compound & space group & method & net spin moment [μ_B/atom] \\
\hline
Zr$_{7}$Ta$_{3}$N$_{5}$ & P4mm & r2SCAN meta-GGA & 0.00 \\